Simulation summary

[DFT-PBEsol] ordered In0.4Ga0.6N [I-4m2]: Voigt–Reuss–Hill shear modulus = 77.48 GPa, Young's modulus (Voigt–Reuss–Hill average) = 200.8 GPa, elastic stiffness coefficient c11 = 294.2 GPa, elastic stiffness coefficient c12 = 61.31 GPa, elastic stiffness coefficient c13 = 133.6 GPa
[DFT-r2SCAN] ZrAgIn2 [P4/mmm]: phonon-limited in-plane resistivity ρ_ab at room temperature = 16.83 μΩ·cm, 300 K lattice-scattering resistivity along c = 11.84 μΩ·cm, λ_ep = 0.228, mean free path of electrons at room temperature = 13.15 nm
[DFT-r2SCAN] V6AlGa [Pm-3]: ρ = 6.168 g/cc, lattice constant a = 4.767 Å, mean distance d_avg of the 12 nearest atoms from the Ga site = 2.665 Å
[PET-OMAD-S (machine-learned potential)] Au2In2Sb [P-3m1]: formation energy = -0.1 eV per atom